Calculations on Tl2Li2STeSe2 (P1, no. 1) with PBEsol (remark: doubtful) yield an ε_s of 14.1.
With PBEsol, we obtain for LaAgMo2O8 (I-4) (at 20 GPa) an ε_s of 19.1.
With r2SCAN, we obtain for Ag3LiCs2F6 (C2, no. 5) an ε_s of 11.6.
Calculations on MgK2Cl2I2 (I4/mmm, no. 139) with PBEsol yield an ε_s of 8.1.
With r2SCAN+D3(BJ), we obtain for WSrBa2O6 (C2/m, no. 12) an ε_s of 23.8.
With r2SCAN+D3(BJ)-ATM, we obtain for TaScO4 (C2/m, no. 12) an ε_s of 16.3.
With PBEsol, we obtain for Cu3PS4 (Pmn21) (+1.6% biaxial strain in the (001) plane, other dimensions held) (remark: doubtful) an ε_s of 11.7.
Calculations on ZnNa2SiTe4 (I-4, no. 82) with r2SCAN yield an ε_s of 9.4.